Computed values

At the r2SCAN meta-GGA level, strontium hexahydroxocuprate(II) (space group P21/c) shows a nearest neighbours (O–H) of 0.97 Å, a nearest neighbours (Cu–O) of 1.96 Å and a nearest neighbours (Sr–O) of 2.50 Å. According to r2SCAN meta-GGA, alpha-silver antimony disulfide (space group C2/c) has a nearest neighbours (Ag–S) of 2.39 Å and a nearest neighbours (Sb–S) of 2.45 Å. At the r2SCAN+rVV10 level, ordered MgTe0.5Se0.5 (space group P3m1) shows a nearest neighbours (Mg–Se) of 2.57 Å and a nearest neighbours (Mg–Te) of 2.74 Å. At the r2SCAN meta-GGA level, T′-neodymium copper oxide shows a nearest neighbours (Cu–O) of 1.97 Å and a nearest neighbours (Nd–O) of 2.33 Å. According to r2SCAN meta-GGA, SrLuCuS3 (space group Cmcm) has a nearest neighbours (Cu–S) of 2.31 Å, a nearest neighbours (Lu–S) of 2.68 Å and a nearest neighbours (Sr–S) of 2.98 Å. According to r2SCAN meta-GGA, laurionite-type barium chloride hydroxide has a nearest neighbours (O–H) of 0.97 Å, a nearest neighbours (H–Cl) of 2.39 Å and a nearest neighbours (Ba–O) of 2.62 Å. At the r2SCAN meta-GGA level, NaAgO (space group I4/mmm) shows a nearest neighbours (Ag–O) of 2.06 Å and a nearest neighbours (Na–O) of 2.32 Å. At the r2SCAN+rVV10 level, ammonium beryllium borate fluoride (space group R3) shows a nearest neighbours (N–H) of 1.01 Å, a nearest neighbours (B–O) of 1.37 Å and a nearest neighbours (Be–F) of 1.50 Å. According to r2SCAN meta-GGA, Ba4HfRu3O12 (space group R-3m) has a nearest neighbours (Ru–O) of 1.99 Å, a nearest neighbours (Hf–O) of 2.07 Å and a nearest neighbours (Ba–O) of 2.82 Å. According to r2SCAN+U, O3-lithium chromite has a nearest neighbours (Cr–O) of 2.00 Å and a nearest neighbours (Li–O) of 2.12 Å. According to r2SCAN meta-GGA, perovskite potassium trifluorocuprate(II) (space group I4/mcm) has a nearest neighbours (Cu–F) of 1.88 Å and a nearest neighbours (K–F) of 2.84 Å. At the r2SCAN meta-GGA level, lead fluoride sulfate (space group C2/c) shows a nearest neighbours (S–O) of 1.48 Å and a nearest neighbours (Pb–F) of 2.47 Å. At the r2SCAN meta-GGA level, CuGaCr4Se8 (space group F-43m) shows a nearest neighbours (Cu–Se) of 2.41 Å, a nearest neighbours (Ga–Se) of 2.43 Å and a nearest neighbours (Cr–Se) of 2.50 Å. At the r2SCAN meta-GGA level, Y(SeO3)F (space group P21/c) shows a nearest neighbours (Se–O) of 1.68 Å and a nearest neighbours (Y–F) of 2.20 Å. According to r2SCAN+U, La2NiPdO6 (space group R-3) has a nearest neighbours (Pd–O) of 2.01 Å, a nearest neighbours (Ni–O) of 2.03 Å and a nearest neighbours (La–O) of 2.39 Å. At the r2SCAN+rVV10 level, AgCuAl2Te4 (space group I-42m) shows a nearest neighbours (Cu–Te) of 2.56 Å, a nearest neighbours (Al–Te) of 2.65 Å and a nearest neighbours (Ag–Te) of 2.74 Å.